DFT results

Q: What does HSE12s+SOC give for YbAl2Ge2 (space group P-3m1, no. 164)?
A: The calculated electronic band gap is 0.0 eV.